L10 NiCo; MS0 (remark: doubtful: it includes the strain energy of another functional's geometry); ΔH_mix from the Fm-3m end members Ni and Co: 18.97 meV/atom